Calculated properties

When ordered Cd0.5Zn0.5Al2O4 in F-43m is calculated with DFT (r2SCAN), the D_calc is 4.92 g/cm^3, the energy above the lowest-energy combination of other phases is 31 meV/atom and the cohesive energy Ec is 5.60 eV atom⁻¹. When Y5Th3B20 in P1 is calculated with DFT (r2SCAN), the D_calc is 6.27 g/cm^3, the energy above the lowest-energy combination of other phases is 4 meV/atom, the cohesive energy Ec is 6.43 eV atom⁻¹ and the DOS at EF is 0.25 per eV per atom. When ordered Sc0.125Al0.875N in Cm is calculated with hybrid DFT (HSE06), the D_calc is 3.31 g/cm^3 and the energy above the lowest-energy combination of other phases is 84 meV/atom. When ilmenite-type lithium tantalate in R-3 is calculated with r²SCAN+U, the D_calc is 7.01 g/cm^3. When LiTaO3 (3m, R3c) is measured, the density is 7.45 g/cm³ (single crystal). When CaPt3O7 in R-3 is calculated with DFT (r2SCAN), the D_calc is 7.82 g/cm^3 and the cohesive energy Ec is 4.64 eV atom⁻¹. We ran r²SCAN+U on Sr2CoSbO6 in P-1 and found that its D_calc is 6.06 g/cm^3 and its energy above the lowest-energy combination of other phases is 5 meV/atom. We ran r²SCAN+rVV10 on SrBe(CN2)2 in Pnma and found that its D_calc is 2.90 g/cm^3, its energy above the lowest-energy combination of other phases is 39 meV/atom and its cohesive energy Ec is 5.85 eV atom⁻¹. When Ti2Mo3CrC6 in P3m1 is calculated with DFT (r2SCAN), the D_calc is 7.14 g/cm^3, the cohesive energy Ec is 6.70 eV atom⁻¹ and the DOS at EF is 0.213 per eV per atom. When Li2Cu6Ti3GeO12 in P-1 is calculated with r²SCAN+U, the D_calc is 5.06 g/cm^3 and the energy above the lowest-energy combination of other phases is 6 meV/atom. When PtAlO2 in R-3m is calculated with DFT (r2SCAN), the D_calc is 10.17 g/cm^3, the cohesive energy Ec is 5.94 eV atom⁻¹ and the DOS at EF is 0.124 per eV per atom. We ran r²SCAN+rVV10 on molybdenum dioxide in P6_3/mmc and found that its D_calc is 6.32 g/cm^3, its energy above the lowest-energy combination of other phases is 85 meV/atom and its cohesive energy Ec is 5.97 eV atom⁻¹. When MoO2 (P21/c) is measured, the density is 6.534 g/cm³ and the cohesive energy is 6.03 eV per atom (atomization enthalpy at 298 K, from measured heats, thermochemical cycle). We ran DFT (r2SCAN) on chalcopyrite ZnSiP2 in I-42d and found that its D_calc is 3.41 g/cm^3, its energy above the lowest-energy combination of other phases is -156 meV/atom and its cohesive energy Ec is 3.63 eV atom⁻¹. In the lab, it shows a density of 3.39 g/cm³ (X-ray). When chalcopyrite BeSiAs2 is calculated with DFT (r2SCAN), the D_calc is 4.10 g/cm^3, the energy above the lowest-energy combination of other phases is -118 meV/atom and the cohesive energy Ec is 3.85 eV atom⁻¹. When ordered Hg0.5Cd0.5Te in I-42d is calculated with DFT (r2SCAN), the D_calc is 6.68 g/cm^3, the energy above the lowest-energy combination of other phases is 5 meV/atom and the cohesive energy Ec is 1.90 eV atom⁻¹. When MgSi2B2 in P-3m1 is calculated with DFT-LDA, the D_calc is 2.90 g/cm^3, the energy above the lowest-energy combination of other phases is 86 meV/atom and the DOS at EF is 0.07 per eV per atom. When Au3Hg in Pm-3m is calculated with DFT (PBEsol), the D_calc is 18.47 g/cm^3, the energy above the lowest-energy combination of other phases is 25 meV/atom and the DOS at EF is 0.31 per eV per atom. We ran DFT (r2SCAN) on CaSiTeO6 in P312 and found that its D_calc is 4.55 g/cm^3, its energy above the lowest-energy combination of other phases is 10 meV/atom and its cohesive energy Ec is 5.20 eV atom⁻¹. We ran DFT (PBEsol) on YSc2Zr in R-3m and found that its D_calc is 4.54 g/cm^3, its energy above the lowest-energy combination of other phases is 73 meV/atom and its DOS at EF is 1.71 per eV per atom. When AgCu4Ta3O12 in P-1 is calculated with r²SCAN+U, the D_calc is 8.40 g/cm^3 and the energy above the lowest-energy combination of other phases is 51 meV/atom. We ran DFT (PBEsol) on Ba4ScSnSb2O12 in R-3m and found that its D_calc is 6.74 g/cm^3, its energy above the lowest-energy combination of other phases is -36 meV/atom and its DOS at EF is 0.05 per eV per atom. When Ru6Ag7Ge2Si3 in P4/mmm is calculated with DFT (r2SCAN), the D_calc is 10.00 g/cm^3, the energy above the lowest-energy combination of other phases is 70 meV/atom, the cohesive energy Ec is 4.63 eV atom⁻¹ and the DOS at EF is 0.36 per eV per atom. We ran DFT (r2SCAN) on Sr3Sc2Ir2O12 in P4_2/n and found that its D_calc is 6.17 g/cm^3, its energy above the lowest-energy combination of other phases is 13 meV/atom and its cohesive energy Ec is 5.66 eV atom⁻¹. We ran DFT (r2SCAN) on Li3Mn3Sn2 in P4mm and found that its D_calc is 5.15 g/cm^3, its energy above the lowest-energy combination of other phases is 60 meV/atom, its cohesive energy Ec is 2.83 eV atom⁻¹ and its DOS at EF is 0.42 per eV per atom. When SrSnBi2 in I-42d is calculated with r²SCAN+rVV10, the D_calc is 6.79 g/cm^3, the energy above the lowest-energy combination of other phases is 224 meV/atom, the cohesive energy Ec is 2.92 eV atom⁻¹ and the DOS at EF is 0.10 per eV per atom. We ran DFT (r2SCAN) on ordered K0.5Li0.5O in P4/nmm and found that its D_calc is 2.52 g/cm^3 and its cohesive energy Ec is 3.32 eV atom⁻¹. When WNi4 in I4/m is calculated with DFT (r2SCAN), the D_calc is 12.24 g/cm^3, the energy above the lowest-energy combination of other phases is -7 meV/atom, the cohesive energy Ec is 5.38 eV atom⁻¹ and the DOS at EF is 0.87 per eV per atom. We ran vdW-DF-cx on Sr2LaN2 in R-3m and found that its D_calc is 4.68 g/cm^3, its energy above the lowest-energy combination of other phases is 11 meV/atom and its DOS at EF is 0.19 per eV per atom. We ran r²SCAN+rVV10 on Rb5PdO2Te in P4/mmm and found that its D_calc is 3.89 g/cm^3, its energy above the lowest-energy combination of other phases is 14 meV/atom and its cohesive energy Ec is 2.97 eV atom⁻¹. When Ni6ZrO8 in Fm-3m is calculated with DFT (r2SCAN), the D_calc is 5.38 g/cm^3, the energy above the lowest-energy combination of other phases is 121 meV/atom and the cohesive energy Ec is 5.32 eV atom⁻¹. We ran DFT (r2SCAN) on MoGeSi in P4/nmm and found that its D_calc is 7.66 g/cm^3, its energy above the lowest-energy combination of other phases is 41 meV/atom, its cohesive energy Ec is 5.00 eV atom⁻¹ and its DOS at EF is 0.08 per eV per atom. When Sb2TeO8 in P21/c is calculated with r²SCAN+rVV10, the D_calc is 6.64 g/cm^3, the energy above the lowest-energy combination of other phases is 3 meV/atom and the cohesive energy Ec is 4.12 eV atom⁻¹. When V3CAs in Cmcm is calculated with DFT (r2SCAN), the D_calc is 6.65 g/cm^3, the energy above the lowest-energy combination of other phases is 23 meV/atom, the cohesive energy Ec is 5.50 eV atom⁻¹ and the DOS at EF is 0.66 per eV per atom.